Calculated properties

Formula  Space group  Functional  Lattice parameter a [Å]  Unit cell dimension b [Å]  c [Å]  Mass per unit volume [g/cm3]  Average nearest-neighbor distance [Å]  Lattice parameter β (conventional cell) [°]
Ti2Ta2Nb2C3  C2/m  r2SCAN  10.90  3.130  7.517  9.153  2.146  106.1